Formula  System  Method  Remark  Result
bilayer of GaSe-type Ga2SSe (Se-Ga-Ga-S from the bottom) on HfS2 in AbC AbbA stacking  stacking sequence read from the bottom up, capital letters denote anions, lattice-matched by strain  LDA  not checked against measurements  interlayer spacing between the facing atomic planes 2.928 Å; electrostatic potential step (vacuum above minus below) -117.3 mV; interlayer shear mode of rigid layers 16.7 cm-1; interlayer breathing mode of rigid layers 31.1 cm-1
bilayer of GaSe-type In2SSe (S-In-In-Se from the bottom) in AbbA BccB stacking  anion positions in capital letters, lowest atomic plane first  rev-vdW-DF2  not checked against measurements; sensitive to the choice of valence shells  interlayer spacing between the facing atomic planes 2.964 Å
bilayer of GaSe-type GaInS2 (S-Ga-In-S from the bottom) on GaSe-type GaInS2 (S-In-Ga-S from the bottom) in AbbA BccB stacking  anion positions in capital letters, lowest atomic plane first  rev-vdW-DF2  not checked against measurements  interlayer spacing between the facing atomic planes 3.051 Å; electrostatic potential step (vacuum above minus below) -6.5 mV; interlayer shear mode of rigid layers 16.1 cm-1; interlayer breathing mode of rigid layers 28.0 cm-1; mean electrostatic potential at the upper layer's atoms minus the lower's -6.5 mV
bilayer of H-WSTe (S-W-Te from the bottom) on H-WSTe (Te-W-S from the bottom) in AbA BaB stacking  anion positions in capital letters, lowest atomic plane first  optB86b-vdW  not checked against measurements; sensitive to the choice of valence shells  interlayer spacing between the facing atomic planes 3.044 Å
parallel bilayer of GaSe-type AlS on GaS in AbbA BccB stacking  stacking sequence read from the bottom up, capital letters denote anions, lattice-matched by strain  LDA  not checked against measurements  interlayer spacing between the facing atomic planes 3.055 Å; electrostatic potential step (vacuum above minus below) 30.4 mV; interlayer shear mode of rigid layers 18.6 cm-1; interlayer breathing mode of rigid layers 34.5 cm-1
a bilayer of boron phosphide on WSSe (S-W-Se from the bottom) in AbA Bc stacking  sites lettered from the bottom, anions in capitals, strained to a common lattice  optB86b-vdW  not checked against measurements; sensitive to the choice of valence shells  interlayer spacing between the facing atomic planes 3.355 Å
bilayer of GaSe-type GaInTe2 (Te-Ga-In-Te from the bottom) in AbbA CaaC stacking  anion positions in capital letters, lowest atomic plane first  r2SCAN+rVV10  -  interlayer spacing between the facing atomic planes 3.486 Å; interlayer shear mode of rigid layers 11.2 cm-1; interlayer breathing mode of rigid layers 19.7 cm-1
bilayer van der Waals heterostructure of MgBr2 on HfSe2 in the antiparallel AbC AcB configuration  stacking sequence read from the bottom up, capital letters denote anions, lattice-matched by strain  LDA  not checked against measurements  interlayer spacing between the facing atomic planes 3.058 Å; electrostatic potential step (vacuum above minus below) 164.7 mV; interlayer shear mode of rigid layers 15.3 cm-1; interlayer breathing mode of rigid layers 30.8 cm-1
bilayer of SnSSe (Se-Sn-S from the bottom) on SnSSe (S-Sn-Se from the bottom) in AbC AbC stacking  anion positions in capital letters, lowest atomic plane first  LDA  not checked against measurements  interlayer spacing between the facing atomic planes 2.845 Å; interlayer shear mode of rigid layers 21.1 cm-1; interlayer breathing mode of rigid layers 31.0 cm-1
a bilayer of WSSe (Se-W-S from the bottom) on WSSe (S-W-Se from the bottom) in AbA BcB stacking  at -2% biaxial strain, sites lettered from the bottom, anions in capitals  optB86b-vdW  not checked against measurements; sensitive to the choice of valence shells  interlayer spacing between the facing atomic planes 3.279 Å
bilayer of α-In2Se3-type Ga2Te3 (fourfold side down) in AbBcA BaAcB stacking  anion positions in capital letters, lowest atomic plane first  rev-vdW-DF2  not checked against measurements; rough, as the gap is nearly or fully closed; a layer's own planes slip at some shifts, so it may keep its form only by symmetry; sensitive to the choice of valence shells  interlayer spacing between the facing atomic planes 3.280 Å
bilayer of MoSiGeN4 (N-Ge-N-Mo-N-Si-N from the bottom) on MoSiGeN4 (N-Si-N-Mo-N-Ge-N from the bottom) in AbBcBbA BcCaCcB stacking  anion positions in capital letters, lowest atomic plane first  rev-vdW-DF2  not checked against measurements  interlayer spacing between the facing atomic planes 2.890 Å; electrostatic potential step (vacuum above minus below) 80.4 mV; interlayer shear mode of rigid layers 16.3 cm-1; interlayer breathing mode of rigid layers 29.1 cm-1; mean electrostatic potential at the upper layer's atoms minus the lower's 79.6 mV
rhombohedrally stacked bilayer WSi2N4 (AbBcBbA–BcCaCcB)  strain: -2% biaxial, stacking order: bottom → top, anions: uppercase  LDA  not checked against measurements  interlayer spacing between the facing atomic planes 3.014 Å; electrostatic potential step (vacuum above minus below) 107.1 mV; interlayer shear mode of rigid layers 12.9 cm-1; interlayer breathing mode of rigid layers 22.7 cm-1; mean electrostatic potential at the upper layer's atoms minus the lower's 104.4 mV
a bilayer of ZrSSe (Se-Zr-S from the bottom) on ZrSSe (S-Zr-Se from the bottom) in AbC AcB stacking  sites lettered from the bottom, anions in capitals  LDA  not checked against measurements  interlayer spacing between the facing atomic planes 2.921 Å; electrostatic potential step (vacuum above minus below) 127.7 mV; interlayer shear mode of rigid layers 16.5 cm-1; interlayer breathing mode of rigid layers 38.4 cm-1; mean electrostatic potential at the upper layer's atoms minus the lower's 105.6 mV
stack of two α-In2Se3-type In2Te3 quintuple layers in the AbBcA BaCcB configuration with their tetrahedrally coordinated sides at the outer surfaces  anion positions in capital letters, lowest atomic plane first  r2SCAN+rVV10  not checked against measurements; a layer's own planes slip at some shifts, so it may keep its form only by symmetry  interlayer spacing between the facing atomic planes 3.238 Å; electrostatic potential step (vacuum above minus below) 50.5 mV; interlayer shear mode of rigid layers 11.2 cm-1; interlayer breathing mode of rigid layers 17.9 cm-1; mean electrostatic potential at the upper layer's atoms minus the lower's 50.0 mV; electron transfer from the lower layer to the upper -1.26 ×10¹² cm⁻²
HfSSe on HfS2 with the S plane at the interface (S-Hf-Se upward), AbC AbC stacking  stacking sequence read from the bottom up, capital letters denote anions, lattice-matched by strain  LDA  not checked against measurements  interlayer spacing between the facing atomic planes 2.799 Å; electrostatic potential step (vacuum above minus below) -25.5 mV; interlayer shear mode of rigid layers 17.2 cm-1; interlayer breathing mode of rigid layers 34.3 cm-1